Computed values

Si$_{3}$H$_{8}$* → SiH$_{3}$SiHSiH$_{3}$* + H* on Si-terminated PtSi(011) (b < a < c) with 5.1 F nm⁻² preadsorbed, cell cross-section 1.58 nm^2; RPBE//rev-vdW-DF2 (remark: not checked against measurements; it may split as it lands); reaction energy relative to isolated adsorbed species, without coadsorbate interactions: 0.42 eV
the gas-phase ligand exchange WHBr4 + BH3 → WH2Br3 + BH2Br; PBE0-D3(BJ)//ωB97X-D3(BJ) (ωB97X-V for some structures) (remark: not checked against measurements; a far lower saddle may exist; strong spin-orbit coupling is left out); H(TS) − H(separated reactants) at 298 K, doublet path, step 2 of 2: -48.8 kJ/mol
a-SiO$_{2}$ surface at a coverage of 4.1 OH/nm², band of the Si-O stretch of OH bonded to Si (mixed with the bend of OH bonded to Si; motion of the slab's own bonds; the higher in wavenumber of 2 such; one mode per cell) at the reacting site before the step O-H* + O-SiH3* → (O)2SiH2* + H2 (earlier: SiH3(NiPr2) binds at O-H and loses NiPr2 as HNiPr2), supercell cross-section 1.5 nm²; PBEsol (remark: one small patch, and a learned potential made the glass); mean bond distance of the stretching bonds: 1.604 Å
non-crystalline In–Ga–Zn oxide with [In]:[Ga]:[Zn] = 1:2:1, O atom (bonded to 3 Ga and 1 Zn; 3.63 Å from the defect) at an O vacancy (charge 0; the missing O was bonded to 2 Ga and 2 Zn; nearest metals Ga at 1.3 Å, Zn at 1.8 Å, Zn at 2.0 Å, Ga at 2.4 Å and Ga at 3.2 Å); HSE06 on r²SCAN geometries (remark: such values missed their lab check; a learned potential made the glass; includes a lasting rearrangement of the glass); C_Q (e²qQ/h) of ¹⁷O: 3.57 MHz
InP (F-43m) with F on 3.12% of the P sites (6.1×10²⁰ cm⁻³), periodic array of neutral dopants, at the undoped r2SCAN+rVV10 lattice, site symmetry mm2, no spin-orbit coupling; HSE06 on r²SCAN geometries (remark: not checked against measurements; another form is close in energy, and other methods may prefer it; one dopant per cell can't show mixed charge states); ratio of free-carrier concentration in the host bands to dopant concentration: 0.00
ML WS$_{2}$, one impact of a neutral 25 eV Ar atom, at normal incidence, lateral offsets 0.49 Å from S at the top and 1.42 Å from W 1.6 Å down from the top, surface at 0 K, at F$_{max}$ on the projectile; r²SCAN+rVV10 on r²SCAN geometries (remark: not checked against measurements; one trajectory, not a mean); P.E. w.r.t. the resting slab and a non-interacting projectile: 11.80 eV
excess Ti atom in non-crystalline Al$_{2}$O$_{3}$, total cell charge 0, mean over cells of the lowest-energy site; HSE06 on r²SCAN geometries (remark: not checked against measurements; a learned potential made the glass; charge or spin leaves the guest in some cells); dissolution energy with respect to a free Ti atom: -2.42 eV
zinc-blende InP in F-43m, S on P's site, in its lowest form at each charge; r2SCAN; relaxation volume (charge state +1, electron reservoir at the VBM): 2.8 Å³; Ω$_{rel}$ for q = +1 with E$_{F}$ at the conduction-band minimum: 16.5 Å³; strain derivative of the defect formation energy, dE_f/dε, for biaxial tension in the (001) plane, q = +1, E$_{F}$ at the VBM: -11 meV/%; slope of defect formation energy vs. tensile strain, uniaxial stress along [110], charge +1, Fermi level at the valence band edge: -5 meV/%